Computed values

Compound & Case & Theory & Shortest V–O(hydroxo) bond distance [Å] & Longest V–O(hydroxo) distance [Å] & Length of the shortest V–OH₂ bond [Å] & Maximum V–O(water) bond length [Å] \\
\hline
[V(OH)$_{3}$(H$_{2}$O)$_{3}$](aq) & octahedral, spin multiplicity 3 & B3LYP-D4/C-PCM with no outer waters & 1.895 & 1.935 & 2.143 & 2.288 \\